* Ti4SnTe8 (F-43m), (001) surface, 5.6 Å film: DFT-HSE06 net magnetic moment μ 0.15 μB/atom
* trigonal U2PN2 (#164): HISS net magnetic moment μ 0.60 μB/atom
* CsCl-type USb, (110) face, 7.8 Å thick film: PBEsol+SOC net magnetic moment μ 1.33 μB/atom
* tetragonal BaMoFeP2 (#119): DFT-PBEsol net magnetic moment μ 0.42 μB/atom
* Cs2MoOF5, (100) thin film, approx. thickness: 10 Å, orientation: {110} (parent cubic basis), substitution: Br for outermost F: vdW-DF-cx net magnetic moment μ 0.11 μB/atom
* tetragonal Sc4FeCo3 (#139), (100) face, 8.7 Å thick film: DFT-PBEsol (remark: doubtful) net magnetic moment μ 0.18 μB/atom
* orthorhombic GdF3, (100) face, 9.8 Å thick film: HSEsol net magnetic moment μ 1.75 μB/atom
* tetragonal RhNi4Cu4 (#139), (001) face, 3.5 Å thick film: DFT-r2SCAN net magnetic moment μ 0.44 μB/atom
* cubic Mo6CoIr (#200): DFT-PBEsol net magnetic moment μ 0.24 μB/atom
* tetragonal Hf4MnFe3 (#123), (110) face, 8.8 Å thick film: DFT-PBEsol net magnetic moment μ 0.37 μB/atom
* trigonal LiTl2TiCl6 (#164), (10-10) face, 17.8 Å thick film: DFT (LDA) net magnetic moment μ 0.10 μB/atom
* Sc5Co2In4 (Pbam), (100) surface, 3.7 Å film: DFT (LDA) net magnetic moment μ 0.00 μB/atom
* tetragonal YFe2Ge2 (#139), (100) face, 5.9 Å thick film: DFT-HSE06 net magnetic moment μ 0.99 μB/atom
* KOsF6 (R-3), (11-20) surface, 7.5 Å film: vdW-DF-C09 net magnetic moment μ 0.38 μB/atom
* cubic Tl2MnCl6 (#225): DFT-r2SCAN net magnetic moment μ 0.33 μB/atom
* NpO2 (Fm-3m), (111) surface, 12.3 Å film: DFT-r2SCAN net magnetic moment μ 1.00 μB/atom